Calculated properties

cobalt(0001)/scandium phosphate (100) interface by r2SCAN+rVV10 (remark: this method failed a lab check: a work of adhesion's change between two substrates) → W_sep 0.770 J m⁻², adhesion energy W_ad (capped at twice the metal's surface energy) 0.774 J m⁻², contact angle θ 134 deg
In2Se3-oct/WSi2N4 heterobilayer by r2SCAN+rVV10 → binding energy per unit area 16.8 meV Å⁻², vertical distance between the layers 3.39 angstrom, interface dipole (ID) 0.496 eV